Calculated properties

crystal & functional & remark & result \\
\hline
SiC(110) (F$\bar{4}$3m)/Bi$_{2}$Te$_{2}$S(0001), fit 2 & r2SCAN+rVV10 & - & work of separation 0.333 J/m2; shortest interatomic distance across the interface 2.98 angstrom; interfacial dipole shift 0.503 eV \\
NdScO$_{3}$(101)/GaAs(100), fit 2 & r2SCAN+rVV10 & - & work of separation 1.54 J/m2; shortest interatomic distance across the interface 1.85 angstrom; interfacial dipole shift -1.72 eV \\
Fm-3m HfN(100) on C2/c Pd5B2(201) & r2SCAN+rVV10 & - & work of separation 3.00 J/m2; shortest interatomic distance across the interface 2.26 angstrom; contact potential difference V$_{CPD}$ -2.70 eV \\
WN(0001)/TaRu(110), fit 3 & r2SCAN+rVV10 & - & work of separation 6.27 J/m2; shortest interatomic distance across the interface 2.45 angstrom; contact potential difference V$_{CPD}$ 0.515 eV \\
P63/mmc InGaO3(0001) on P63mc GaN(0001)A & r2SCAN+rVV10 & - & work of separation 2.84 J/m2; shortest interatomic distance across the interface 1.83 angstrom; interfacial dipole shift 2.20 eV \\
AlInAs$_{2}$(100) [zincblende (110)]/InGaAs$_{2}$(100) [zincblende (110)] & r2SCAN+rVV10 & - & work of separation 1.72 J/m2; shortest interatomic distance across the interface 2.46 angstrom; interfacial dipole shift -0.0314 eV \\
LaCuO$_{3}$(10$\bar{1}$4)/SrTiO$_{3}$(110) & r2SCAN+rVV10 & this method failed a lab check: work of separation & work of separation 2.84 J/m2 \\
W$_{2}$C(111)/Ca$_{2}$ZnN$_{2}$(001) & r2SCAN+rVV10 & this method failed a lab check: work of separation & work of separation 2.68 J/m2 \\
Na(110)/Fe$_{3}$Al(110) & r2SCAN+rVV10 & - & work of separation 1.36 J/m2; shortest interatomic distance across the interface 2.88 angstrom; contact potential difference V$_{CPD}$ -1.82 eV \\
KSnAs(10$\bar{1}$0)/ZnTe(100), fit 2 & r2SCAN+rVV10 & - & work of separation 0.559 J/m2; shortest interatomic distance across the interface 2.42 angstrom; interfacial dipole shift -0.691 eV \\
InSb(110)/LaGaO$_{3}$(100) & r2SCAN+rVV10 & - & work of separation 0.714 J/m2; shortest interatomic distance across the interface 2.12 angstrom; interfacial dipole shift 0.374 eV \\
PbSb$_{2}$O$_{6}$(11$\bar{2}$0)/TiO$_{2}$(101) (P4$_{2}$/mnm) & r2SCAN+rVV10 & - & work of separation 1.38 J/m2; shortest interatomic distance across the interface 1.93 angstrom; interfacial dipole shift -0.266 eV \\